| Formula | Symmetry | Case | Functional | Remark | Result |
|---|---|---|---|---|---|
| CrCs2H6Li | P-3m1 | spin polarisation off | vdW-DF2 | doubtful: it includes the strain energy of another functional's geometry | energy relative to the FM-initialized state 2237 meV per Cr atom |
| PbSnSeTe | P4mm | - | r2SCAN0 | doubtful | calculated minimum direct band gap 1.004 eV |